formula & space group & case & functional & result \\
\hline
SrHg & Pm-3m & - & PET-OMAD-S (machine-learned potential) & longitudinal sound speed in the polycrystalline material 2.647 km s⁻¹; isotropic aggregate V$_S$ 1.518 km s⁻¹; θ$_D$ from elastic constants 161.6 K \\
calcium tantalum titanium oxide (Ca$_2$TaTiO$_6$) & P4/mmm & pressurized to 2.5 GPa & SevenNet-l3i5 (machine-learned potential) & atomic volume 12.3 Å3/atom \\